formula & symmetry & case & functional & result & observed \\
\hline
monoclinic KInP$_{2}$S$_{7}$ & C2, monoclinic & -2.25% isotropic strain within the (001) plane & PBEsol & D$_{calc}$ 2.712 g/cm3; avg. NN distance r$_{NN}$ 2.196 Å; (001) out-of-plane strain 3.774 % & unstrained KInP2S7 (phase not stated): density 2.686 g/cm³ (single crystal, calculated from X-ray cell) \\
Sn3GeSe4 & Imma & - & HSE06 & calculated band gap 0.8 eV & - \\
Ge3C & Pmn21 & - & GFN1-xTB (tight binding) & bulk elastic modulus 97 GPa & - \\
A15 Ti$_{3}$Ir & - & -2.4% strain along the [111] axis, no transverse cell relaxation & PET-MAD-S 1.6 (machine-learned potential) & minimum optical phonon frequency ω$_{min}$ at the Γ point (imaginary modes negative) 123.9 cm^-1 & - \\
GeSiC2 & P3m1 & - & HSE06@PBE & calculated band gap 2.6 eV & - \\
W3Ag & P2/m & at 2.5 GPa & PBE & density of electronic states g(E) within roughly 0.2 eV on either side of the Fermi level 0.649 states/eV per atom & - \\
orthorhombic AgCrVO$_{5}$ (silver chromium vanadium oxide) & Pmn2$_{1}$, orthorhombic & - & r2SCAN & net magnetic moment μ 0.2 μB/atom & - \\
rhombohedral Al$_{2}$PAs & R3m, rhombohedral & +1.2% isotropic strain within the (0001) plane & PBEsol & lattice parameter a 3.989 Å; lattice constant c 19.19 Å; D$_{calc}$ 3.012 g/cm3; avg. NN distance r$_{NN}$ 2.403 Å; min. P–1NN distance 2.372 Å; maximum first-shell P–neighbour separation r$_{max}$ 2.415 Å & - \\